Computed values

first transition state in the aqueous oxidation of the Si-C bond of Si(OH)2F-CH3 (a cluster model of a low-k organosilicate) by H2O2 with F⁻, 3 further explicit waters, etchant at 1 mol/L, its parts already together, multistep oxidation; at this point: Si-O forms and 2 H transfers by B3LYP-D4/C-PCM => Si–C(leaving group) distance 1.861 Å, magnitude of the imaginary frequency ν‡ 543 1/cm, length of the partially formed Si-O bond 2.028 Å, bond angle between the attacking and departing groups 91 deg
Hf monomer on Pd(100) by PBEsol => adatom–Pd bond length (shortest) at the most stable site 2.45 Å, adatom height at the lowest-energy site, relative to the outermost atom of the clean surface 1.48 Å, QTAIM (Bader) charge at the minimum-energy site 1.41 e, absolute Hirshfeld spin moment of the adatom at its most stable site 0.00 μ_B
Pt thermal ALD on Pt(111) with Pt(CH3)2(CO)2 as the precursor and N2O as the co-reactant, doses: 10 Pa for 2 s then 100 Pa for 10 s, with 5 s purges by a mean-field microkinetic model on rev-vdW-DF2 (worse than guessing on published processes) (remark: this model missed its lab check; the model has no sink for the precursor's carbon, so any that stays limits growth; saturation is unsure, as dense layers rebuild the surface; self-limited growth, with solid C favoured; not yet steady) => net growth per cycle (GPC) of Pt at 200 °C 1.2 atoms/nm²
gaseous ZrI, name: zirconium monoiodide by binary-encounter-Bethe (BEB) theory on G0W0 levels//ωB97X-D3(BJ) (remark: not checked against measurements; a ground state's spin is unsure) => total electron impact ionisation cross-section at 50 eV 13.4 Å², total electron impact ionisation cross-section at 70 eV 12.8 Å², total electron impact ionisation cross-section at 100 eV 11.6 Å², total electron impact ionisation cross-section at 200 eV 8.36 Å², total electron impact ionisation cross-section at 500 eV 4.58 Å², total electron impact ionisation cross-section at 1000 eV 2.70 Å²
Rh(acac)(CO)2 adsorbed on Rh(211) precovered with 11.2 H per nm², 1.78 nm² cell, acac: acetylacetonate by r2SCAN+rVV10//rev-vdW-DF2 (remark: the same calculation in rev-vdW-DF2 missed its lab check on clean surfaces; an adsorbed state may be short-lived; the slab's lower magnetic state isn't used) => ΔΔE_ads vs. clean surface (positive = weaker binding) 1.02 eV
amorphous 3:1:1 indium-gallium-zinc oxide, O atom (bonded to 1 In, 2 Ga and 1 Zn; 2.77 Å from the defect) at interstitial H (charge -1; as H on metal; nearest metals Zn at 1.6 Å, In at 2.0 Å, In at 2.7 Å, Ga at 3.1 Å and In at 3.4 Å) by LAK on r2SCAN geometries (remark: such values missed their lab check; a learned potential made the glass; usually not the lowest form at this charge) => ¹⁷O NMR quadrupolar coupling parameter C_Q 2.83 MHz
SiO2/strained-Si0.5Ge0.5(001) (in-plane lattice constant of Si), interstitial H (charge -1; 1.0 Å into the amorphous SiO2 from the interface; nearest its centre are H at 0.0 Å, Si at 1.5 Å and O at 2.5 Å) in a stack by PBEsol on HSE06 geometries (remark: atoms' shifts narrowly missed their lab check; one small model of the interface; the alloy is an ordered stand-in; includes a wider rearrangement of the stack; atoms move off their sites) => defect-induced initial-state O 1s CLS of a single atom at 3.0 Å from the centre of the defect -0.14 eV, defect-induced initial-state Si 2p CLS of a single atom at 3.1 Å from the centre of the defect -0.16 eV, defect-induced initial-state Si 2p CLS of a single atom at 3.2 Å from the centre of the defect -0.31 eV, defect-induced initial-state O 1s CLS of a single atom at 3.2 Å from the centre of the defect -0.05 eV, defect-induced initial-state Si 2p CLS of a single atom at 3.5 Å from the centre of the defect -0.15 eV, defect-induced initial-state O 1s CLS of a single atom at 3.5 Å from the centre of the defect -0.20 eV
AlN, Zr-vacancy pair (Zr_Al–V_N), charge -1, spin 1/2, about Cs symmetry by PBEsol on HSE06 geometries => total spin-up minus spin-down population of the Al atoms 0.42 electrons, total spin-up minus spin-down population of the N atoms 0.25 electrons, total spin-up minus spin-down population of the Zr atoms 0.33 electrons
fluorinated monoclinic HfO2(-111), with 18.3 F per nm², one impact of a neutral 25 eV Ar atom, incident at 75° from the normal, on a line that passes 0.66 Å from F 1.8 Å above the top and 1.29 Å from F 1.0 Å above the top, slab at 0 K, depths below the host's highest atom, negative above it by r2SCAN molecular dynamics (remark: one trajectory, not a mean) => instantaneous projectile kinetic energy (t = 36.7 fs) 24.91 eV, instantaneous projectile kinetic energy (t = 42.7 fs) 24.84 eV, instantaneous projectile kinetic energy (t = 60.5 fs) 24.61 eV, instantaneous projectile kinetic energy (t = 75 fs) 17.79 eV, instantaneous projectile kinetic energy (t = 102.9 fs) 15.25 eV, instantaneous projectile kinetic energy (t = 125.6 fs) 15.27 eV
the reaction CH3CH(CH3)CH3* → CH3CH(CH2)CH3* + H* on Al-terminated Ni2Al3(10-11) by harmonic transition-state theory on RPBE//rev-vdW-DF2 (remark: the reactant is unbound in this method, so this means little) => log₁₀ of the forward rate constant k_f (s⁻¹) at 200 °C -0.1, log₁₀ of the forward rate constant k_f (s⁻¹) at 300 °C 2.0, log₁₀ of the forward rate constant k_f (s⁻¹) at 400 °C 3.5
SiH3CH3(ads) → CH3(ads) + SiH3(ads) on Si-terminated MoSi2(112) (tetragonal phase) precovered with 16.9×10¹⁴ F atoms/cm², 1.24 nm² cell by optB88-vdW//rev-vdW-DF2 (remark: the same calculation in rev-vdW-DF2 missed its lab check on clean surfaces' barriers; the layer has a lower arrangement that the search missed; the surface itself rearranges; the layer rearranges into a higher form than its reference, and a lower one may exist; may include a further rebuilding of the surface) => E_TS − E(gas-phase reactant) 3.09 eV
PtAl2 (space group Fm-3m, #225), free-standing (100) slab, 0.79 nm thick,, 5 atomic layers, both faces Al-terminated by r2SCAN (remark: this method missed its lab check on elements' work functions) => work function 3.81 eV
hydroxylated hexagonal La2O3(0001), with 10.0 OH per nm², reaction O-AlMe(OiPr)* + H2O → O-Al(OH)(OiPr)* + CH4 (co-reactant's ligand exchange; following O-H* + AlMe2(OiPr) → O-AlMe(OiPr)* + CH4; the grafted Al is bonded to one O and one OH of the surface), 1.20 nm² cell by transition-state theory on HSE06-D3(BJ)//r2SCAN+rVV10 (remark: r2SCAN+rVV10 missed its lab check on barriers) => log10 of the reaction rate per free site in s⁻¹ from the gas at 1 Torr and 100 °C -4.5, log10 of the reaction rate per free site in s⁻¹ from the gas at 1 Torr and 200 °C -3.2, log10 of the reaction rate per free site in s⁻¹ from the gas at 1 Torr and 300 °C -2.4, log10 of the reaction rate per free site in s⁻¹ from the gas at 1 Torr and 400 °C -1.8, log₁₀ of the first-order rate constant for reaction from the adsorbed state, in s⁻¹, at 100 °C -3.1, log₁₀ of the first-order rate constant for reaction from the adsorbed state, in s⁻¹, at 200 °C 0.1
amorphous In-Zn mixed oxide with a molar In-to-Zn ratio of 1:3, Zn atom (neighbours O at 1.97, 1.99 and 2.03 Å; H at 1.59 Å; nearest metal Zn at 2.75 Å; 1.59 Å from the defect) at an O vacancy with one H 3.9 Å away (charge -1; as H on metal; the missing O was bonded to 1 In and 3 Zn; the metals nearest to the vacant site are Zn at 1.5 Å, Zn at 1.7 Å, Zn at 1.8 Å, Zn at 2.6 Å and Zn at 2.9 Å) by r2SCAN (remark: not checked against measurements; a learned potential made the glass; metals trap two of the electrons, and in HSE06 such forms are almost never as stable as charge +1; without the cell's charged background, about 0.2 eV higher per unit of positive charge; with the core hole its sign may differ) => initial-state Zn 1s core-level shift (CLS) from the mean Zn binding energy in the defect-free film 0.19 eV, ΔE_B(Zn 1s, initial state) with respect to the same site in the defect-free cell 0.33 eV
α-Al2O3 (space group R-3c), Cl on O's site next to Y on Al's site, charge +2, spin 1/2, about C1 symmetry, nucleus: O with 3 Al at 1.86 to 1.94 Å and 1 Y at 2.09 Å, 2.2 Å from the atom with the most spin by PBEsol on HSE06 geometries => ¹⁷O hyperfine coupling (A_xx + A_yy + A_zz)/3 -38.8 MHz, anisotropic ¹⁷O hyperfine coupling constant b (A∥ = a + 2b) -30.7 MHz, e²qQ/h for ¹⁷O -2.37 MHz, Voronoi atomic spin population ρ 0.187 electrons
Si(100)-(2×1), with one F on each dimer atom, etch step F(g) → F (on the site's own Si), with the surface's Si-Si parted (the first reaction of F• near the Si-Si dimer bond of (*Si)2(*SiF)SiF; biaxially strained by -2%), 1.14 nm² cell by r2SCAN+rVV10 (remark: the etchant has already bound at the start; the saddle may be that of another motion) => Si-F distance at the transition state (a bond that the reaction forms) 2.07 Å
dissociation of adsorbed cyclo[CH(SiCl2)CHCHCHCH] into adsorbed Cp and SiCl2 on the Si-terminated HfSi(210) surface (lattice parameters b < c < a) by harmonic transition-state theory on RPBE//rev-vdW-DF2 => log₁₀ of the forward rate constant k_f (s⁻¹) at 200 °C 8.3, log₁₀ of the forward rate constant k_f (s⁻¹) at 300 °C 9.2, log₁₀ of the forward rate constant k_f (s⁻¹) at 400 °C 9.8, log10 of the reverse reaction rate per site in s⁻¹ at unit coverages and 300 °C 6.1
4H-SiC (space group P63mc), Al on Si's site next to interstitial F, on the hexagonal site of Si, net spin 1 μB at charge -1 and 0 μB at charge -2 by DD-r2SCAN (remark: one charge is never the lowest (negative U); the pair isn't bound at some charges) => trap level E_t − E_v (-/2-) 1.28 eV, trap depth E_c − E_t (-/2-) 2.23 eV
vitreous LaAlO3, reaction Al-O + NH3 → Al-NH2 + H-O of one molecule with one Al-O bond, at one 1.78 Å bond picked for a low transition state and for a low product, with the attacked Al bonded to 4 O, and the leaving O to 3 Al and 1 La at angles of 91°, 92° and 175° to the bond by r2SCAN on r2SCAN+rVV10 geometries (remark: barely checked against measurements; a learned potential made the glass; other bonds change too; probably about 0.2 eV too low, to judge by coupled cluster on molecules; the search is unsure in glasses with a metal) => energy of the transition state with respect to the separated reactants (free molecule and glass) 0.26 eV, barrier height from the molecule's lowest-energy configuration adjacent to the bond 0.87 eV
bare GaN(10-10) surface, reaction SiH2Cl2(g) → SiH2Cl* + Cl* (dissociative adsorption; SiH2Cl goes to the Ga atom and Cl to the N atom) at two top atoms that face each other across a trough (bare Ga and bare N), 1.32 nm² cell by r2SCAN+rVV10 => d(Si–Ga) at the TS (bond formed) 2.72 Å, d(Cl–N) at the TS (bond formed) 1.95 Å, d(Si–Cl) at the TS (bond cleaved) 2.77 Å, lower-bound estimate of the transition structure's imaginary frequency 297 1/cm
Ge(111), with one H on each top Ge atom, etch step (*Ge)GeCl3 + Cl(g) → *Ge• + GeCl4(g) (Cl• breaking the last Ge-Ge back bond; once the site has reacted with 2 HCl), 1.25 nm² cell by RPBE//r2SCAN+rVV10 (remark: r2SCAN+rVV10 missed its lab check on barriers; a barrierless path may exist; semilocal DFT tends to lower or remove radicals' barriers) => activation barrier relative to the adsorbed state 0.26 eV
a-SiO2 surface with an areal OH density of 4.1 × 10¹⁴ cm⁻², reaction O-H* + SiH3Cl → O-SiH3* + HCl (first ligand exchange), 1.45 nm² cell by transition-state theory on HSE06-D3(BJ)//r2SCAN+rVV10 (remark: r2SCAN+rVV10 missed its lab check on barriers; one patch of a glass that a learned potential made) => log10 of the reaction rate per free site (s⁻¹) from the gas phase at 1 Torr and 100 °C -6.3, log10 of the reaction rate per free site (s⁻¹) from the gas phase at 1 Torr and 200 °C -4.8, log10 of the reaction rate per free site (s⁻¹) from the gas phase at 1 Torr and 300 °C -3.8, log10 of the reaction rate per free site (s⁻¹) from the gas phase at 1 Torr and 400 °C -3.0, log10 of the first-order rate constant in s⁻¹ for barrier crossing from the adsorbed state at 100 °C -3.8, log10 of the first-order rate constant in s⁻¹ for barrier crossing from the adsorbed state at 200 °C -0.7
ZrO2:Lu (Pca2₁, 6.25% cation-site substitution, 1.56% of O sites vacant for charge balance), (111) film at 0% biaxial strain, one quasi-random Zr30Lu2O63 cell by r2SCAN+rVV10 => d_polar, anion average, referenced to fluorite sites 0.270 Å
amorphous 1:4:1 indium-gallium-zinc oxide, O atom (bonded to 3 Ga; 2.78 Å from the defect) at an O vacancy (charge +2; the missing O was bonded to 2 Ga and 1 Zn; nearest metals Ga at 2.2 Å, Zn at 2.5 Å, Ga at 2.9 Å, Ga at 3.0 Å and Ga at 3.2 Å) by r2SCAN (remark: not checked against measurements; a learned potential made the glass; includes a lasting rearrangement of the glass; without the cell's charged background, about 0.2 eV higher per unit of positive charge; with the core hole its sign may differ) => initial-state O 1s core-level shift (CLS) from the mean O binding energy in the defect-free film 0.65 eV, ΔE_B(O 1s, initial state) with respect to the same site in the defect-free cell 0.07 eV
ZnO, Cu-Sn pair (Cu_Zn–Sn_Zn), in its lowest form at each charge by HSEsol (remark: not checked against measurements) => minimum eigenvalue of the elastic dipole tensor P(q = +2), electron chemical potential at the VBM (positive for a defect that expands the host) 8.9 eV, intermediate principal component of the defect elastic dipole in charge state +2, Fermi energy at the valence-band maximum, positive for a defect that expands the host 12.0 eV, P_1 in the +2 charge state for E_F = E_v (elastic dipole principal values ordered P_1 ≥ P_2 ≥ P_3, positive for dilatation of the crystal) 13.1 eV
amorphous In-Ga-Zn oxide (In:Ga:Zn = 4:2:3), O atom (bonded to 3 In; 2.94 Å from the defect) at an O vacancy holding one H (charge -1; as H on metal; the missing O was bonded to 2 In and 1 Ga; nearest metals In at 1.8 Å, In at 1.8 Å, Ga at 2.1 Å, In at 3.1 Å and Ga at 3.2 Å) by r2SCAN (remark: such values missed their lab check; a learned potential made the glass; it may ionize in a larger cell; metals trap two of the electrons, and in HSE06 such forms are almost never as stable as charge +1) => ¹⁷O NMR quadrupolar coupling parameter C_Q 5.08 MHz, η_Q 0.42
Al(CH3CH(CH2)CH3)2(EtCp) adsorbed on Al/Ru-terminated RuAl(110) by RPBE//rev-vdW-DF2 (remark: the same calculation in rev-vdW-DF2 missed its lab check; an adsorbate's ring lies on the surface, and has nearly left its metal; some starts fell apart, so it may be short-lived) => surface binding energy of the adsorbate, E_b (negative if bound) -0.46 eV, formation energy referenced to solid Al and gas-phase CH4 and H2 14.02 eV
CdTe, interstitial Cl atom by r2SCAN+rVV10 with HSE06 band edges (remark: a lower state may be missing; spin-orbit coupling matters here, and is left out) => trap level E_t − E_v (+/-) 0.62 eV, trap depth E_c − E_t (+/-) 0.95 eV
amorphous In-Ga mixed oxide with a molar In-to-Ga ratio of 3:1, O atom (bonded to 3 In and 1 Ga; 2.41 Å from the defect) at an O vacancy (charge +2; the missing O was bonded to 3 In and 1 Ga; nearest metals Ga at 2.0 Å, In at 2.3 Å, In at 2.7 Å, In at 2.8 Å and In at 3.1 Å) by LAK on r2SCAN geometries (remark: such values missed their lab check; a learned potential made the glass) => ¹⁷O NMR quadrupolar coupling parameter C_Q 2.85 MHz
initially bare tetragonal SrTiO3(001), SrO-ended, after adsorbing 9.9 HF per nm², removal of one surface atom as H2O(g), 1.21 nm² cell by rev-vdW-DF2//r2SCAN+rVV10 (remark: not checked against measurements; a rebuilt layer, which a real surface needn't reach; an upper bound) => energy of removal at the most favourable site found, using surface ligands where any are needed 0.83 eV
hydroxylated bixbyite In2O3(111) (3.4 bridging OH nm⁻²), reaction O-H* + O-GaMe2* → (O)2GaMe* + CH4 (later ligand exchange; following O-H* + GaMe3 → O-GaMe2* + CH4; the grafted Ga is bonded to one O and one OH of the surface), 1.78 nm² cell by rev-vdW-DF2//r2SCAN+rVV10 (remark: not checked against measurements) => overall reaction energy to separated products, best site found 0.34 eV
Pd2In (space group Pnma, #62) by HSE06 (remark: not checked against measurements) => spin-summed Fermi surface area 23.6 Å⁻², Fermi velocity averaged over the Fermi surface 8.74 ×10⁵ m/s, Fermi-level DOS per atom 0.329 states/(eV atom)